DFT results

tetragonal Ba4H4At3Cl (I4mm, tetragonal) / optB86b-vdW / theoretical Eg 2.89 eV
BaMgIn2 (Fm-3m) / hybrid DFT (HSE06) / ΔEf -0.31 eV per atom
tetragonal Pd2CuZn5 (I4/mmm, tetragonal) / MACE-MPA-0 (machine-learned potential) / softest optical mode frequency at q = 0 (negative if unstable) 55.75 1/cm
trigonal Y2O2S (P-3m1, trigonal), cell parameters taken from Bi2O2S / DFT (PBEsol) (remark: without LO-TO splitting) / highest-frequency Γ mode without LO–TO splitting 423 1/cm